Simulation summary

r²SCAN+rVV10 run on BaLiSb(10-12) [P6_3/mmc, no. 194], terminated by LiSb over 2 Ba finished: γ_surf = 0.68 J m-2
r²SCAN run on Ca3InNa3P4(10-10) [P6_3mc, no. 186], terminated by Ca over 2 Na finished: γ_surf = 0.48 J m-2
r²SCAN run on Al2Ge2Y(10-12) [P-3m1, no. 164], terminated by Ge over Al finished: γ_surf = 0.72 J m-2
r²SCAN run on LaRu3Si2 [P6/mmm], (0001) surface, ending in half a plane of Ru over LaSi2 finished: γ_surf = 2.24 J m-2
r²SCAN run on Au2GaY(10-10) [P6_3/mmc, no. 194], terminated by half a plane of Ga over YAu2 finished: γ_surf = 1.23 J m-2
r²SCAN+rVV10 run on BaBi2Mn2(103) [I4/mmm, no. 139], terminated by Mn over Bi finished: γ_surf = 0.58 J m-2
r²SCAN run on merwinite (Ca3MgO8Si2), (100) slab, terminated by O (out of CaO2) over CaO (out of CaO2) and Si finished: γ_surf = 1.19 J m-2
r²SCAN run on β-O7V2Zn2(010) [C2/m, no. 12], terminated by Zn over 2 O finished: γ_surf = 0.66 J m-2
r²SCAN run on Zr8O3N [C2/m], (110) surface, ending in half a plane of O over 2 Zr finished: γ_surf = 1.89 J m-2
r²SCAN run on B10FeTh2(010) [Pbam, no. 55], terminated by B over B and Th finished: γ_surf = 2.79 J m-2
r²SCAN+rVV10 run on rock-salt LaS [Fm-3m], (110) surface, ending in half a plane of LaS over LaS finished: γ_surf = 1.19 J m-2
r²SCAN+rVV10 run on In2Te3(010) [Imm2, no. 44], terminated by In over Te finished: γ_surf = 0.51 J m-2
r²SCAN run on HfO6Se2(011) [P2_1/c, no. 14], terminated by O over Se and O finished: γ_surf = 0.63 J m-2
r²SCAN+rVV10 run on DySBr [Pmmn], (013) surface, ending in Br over Dy, Br, 2 S, Dy and Br finished: γ_surf = 0.32 J m-2
r²SCAN+rVV10 run on stannite Cu2SiTe4Zn(110), terminated by half a plane of Cu2Te2 over ZnSiTe2 finished: γ_surf = 0.69 J m-2
r²SCAN run on BaCrO8P2(001) [C2/m, no. 12], terminated by half a plane of Ba over O finished: γ_surf = 0.84 J m-2